Relaxed structures from a DFT study of the gas-phase protolysis RuCl2(CO)3 + N2H4 → Ru(NH2NH)Cl(CO)3 + HCl

They can include metastable forms and fragments. Learned potentials proposed many of the starting structures.

A free molecule (3 C, 1 Cl, 3 H, 2 N, 3 O and 1 Ru atoms, singlet), relaxed in ωB97X-D3(BJ):
13
pbc="F F F"
Ru 0.053 -0.138 -0.278
C 1.582 0.221 -1.441
O 2.502 0.426 -2.075
C -1.075 1.159 -1.071
O -1.765 1.936 -1.539
C -0.644 -1.551 -1.376
O -1.062 -2.414 -1.986
Cl 1.401 -1.748 0.873
N -1.034 -0.025 1.462
H -0.814 -0.876 1.98
N 0.112 0.796 1.564
H -0.116 1.768 1.731
H 0.861 0.445 2.155

The reactants' complex (3 C, 2 Cl, 4 H, 2 N, 3 O and 1 Ru atoms, singlet), relaxed in ωB97X-D3(BJ):
15
pbc="F F F"
Ru -0.456 0.146 -0.595
C 1.284 0.769 -1.097
O 2.31 1.154 -1.393
C -1.339 1.031 -2.053
O -1.896 1.572 -2.876
C -0.328 -1.512 -1.521
O -0.269 -2.51 -2.063
Cl -0.674 2.157 0.671
Cl -2.568 -0.616 0.19
N 0.228 -0.677 1.264
H -0.626 -0.604 1.823
H 0.463 -1.66 1.186
N 1.351 -0.006 1.849
H 1.133 0.987 1.775
H 1.389 -0.231 2.84

An intermediate (3 C, 2 Cl, 4 H, 2 N, 3 O and 1 Ru atoms, singlet), relaxed in ωB97X-D3(BJ):
15
pbc="F F F"
Ru 0.32 -0.388 -0.442
C 1.881 -0.075 -1.515
O 2.833 0.107 -2.102
C -0.322 -1.737 -1.649
O -0.71 -2.565 -2.318
C -0.681 1.012 -1.354
O -1.198 1.752 -2.036
Cl 1.51 -2.061 0.749
Cl -1.879 2.402 1.146
N 0.356 0.597 1.373
H 1.037 0.298 2.065
H -0.042 1.565 1.458
N -0.776 -0.258 1.304
H -1.603 0.386 1.363
H -0.727 -1.034 1.958
